Calculated properties

formula	system	theory	remark	residual energy change ΔE (relaxed slab and departed species at rest minus unperturbed slab and free projectile) [eV]
bare Si0.5Ge0.5(100), with buckled dimers (p(2×2))	one impact of a neutral 50 eV Ar atom, incident at 55° from the normal, on a line that passes 0.66 Å from Si 3.0 Å below the top and 1.91 Å from Si 1.8 Å below the top, slab at 0 K	r2SCAN	not checked against measurements; not converged with the k-mesh; one trajectory, not a mean	8.15
Si(111) surface terminated by one H per top-layer Si, after replacement of 7.8 per nm² of the H by F	one impact of a neutral 25 eV Ar atom, incident along the normal, aimed at a point 0.1 Å from the highest Si atom, on a line that passes 0.10 Å from F 1.6 Å above the top and 0.10 Å from Si at the top, slab at 0 K	r2SCAN	not checked against measurements; one trajectory, not a mean	7.97